{"formula": "lead dihydroxide (Pb(OH)₂)", "sg": "Fdd2, no. 43", "xc": "r2SCAN", "high-frequency dielectric constant ε_∞": 3.77}